{"formula": "Nb3Si2", "sg": "P4/mbm", "xc": "r2SCAN, for the best-conducting or the mean polarisation", "remark": "above a zero of ε1 at 1.26 eV that is too damped to count", "lowest plasmon resonance energy (max-conductivity or avg. polarization) [eV]": 20.17}
{"formula": "CaMg4Sn2", "sg": "P42/mnm", "case": "(211) surface", "xc": "DFT-r2SCAN", "specific surface energy [J/m²]": 0.67}